First-principles data

Compound & Space group & System & Method & Result & experiment \\
\hline
HfTaSi4 & Amm2, no. 38 & - & DFT (PBEsol) & electronic DOS in a window of about ±0.2 eV centered on the Fermi energy 0.441 states/eV per atom & - \\
Ag & Fm-3m & at 2.5 GPa & r2SCAN meta-GGA & electronic DOS in a window of about ±0.2 eV centered on the Fermi energy 0.253 states/eV per atom; mean Fermi speed 14.81 10⁵ m/s; ħω_p (directional average) 9.413 eV; direction-averaged ρλ 8.398 10⁻¹⁶ Ω m² & Ag (Fm-3m) at ambient pressure: plasma energy 9.2 eV (optical constants) \\